Computed values

Mg5ZnO6 in Cm
functional: HSE06 hybrid DFT
calculated E_gap: 4.4 eV

ScGa2BAs4 in Pm
functional: HSE06 hybrid DFT
calculated E_gap: 0.9 eV